Calculated properties

- CoMnNiSe3 (P2_1/m): hybrid DFT (HSE06) theoretical bandgap 0.00 eV
- Rb3U2PuO9 (P-3m1): hybrid DFT (HSE06) theoretical bandgap 1.31 eV
- ReOF3 (P42/mnm): r2SCAN+rVV10 theoretical bandgap 0.00 eV
- Cs2Li2HfS4 (C2/m): hybrid DFT (HSE06) theoretical bandgap 2.47 eV
- Sc3RuGe3 (C2/m): DFT (r2SCAN) theoretical bandgap 0.00 eV
- FeNa3O12S3 (R-3): hybrid DFT (HSE06) theoretical bandgap 3.52 eV
- Ag2Se2Sr (I4/mmm): hybrid DFT (HSE06) theoretical bandgap 1.25 eV
- Cl6Cs2KPm (P2_1/c): hybrid DFT (HSE06) (remark: 4f levels left out) theoretical bandgap 6.61 eV